Q: What does DFT-LDA give for Ta4Co3Ru5Al4 in P-43m, no. 215 (remark: doubtful: it includes the strain energy of another functional's geometry)?
A: The formation energy referenced to the Fm-3m phases of TaCo2Al and TaRu2Al is 55.08 meV per atom.